| Formula | Space group | Method | Resistivity–mean free path product along the worst axis [×10⁻¹⁶ Ω m²] |
|---|---|---|---|
| orthorhombic MgCoGa3 | Pnma, orthorhombic | DFT-r2SCAN | 21.0 |